When a surface Zr atom (bonded to 6 O, and to N of the adsorbate; 1.5 Å below the adsorbate-free surface's top heavy atom) beside the adsorbed product of the step O-Zr(NMe2)3* → O-Zr(NMe2)(NMeCH2)* + HNMe2 (earlier: Zr(NMe2)4 binds at O-H and loses NMe2 as HNMe2) on hydroxylated (-111) surface of monoclinic ZrO2 with 4.5 bridging OH groups per nm² (at a coverage of 0.75/nm²) is calculated with HSE06 ΔSCF on r2SCAN+rVV10 geometries (remark: its lab check passed, but had no case like this; its calibration, in a metal, may not carry over; the product may have lower forms; less sure for a transition metal in a compound), the core-level Zr 3d5/2 binding energy (from the vacuum level of the adsorbate-free surface, calibrated to one measured line) is 186.07 eV.